First-principles data

* Co2Cu2Al intermetallic [I4/mmm]: EAM (force field) atomic volume 12.4 Å³/atom